DFT results

In<sub>3</sub>PAs<sub>2</sub>(100) slab in I-4m2, #119, film thickness 4.3 Å by DFT-HSE06 -> electron affinity χ 3.3 eV
Pt<sub>4</sub>NiAl<sub>2</sub>Co<sub>3</sub> in Amm2, #38 by DFT-PBEsol -> formation energy per atom -0.4 eV atom⁻¹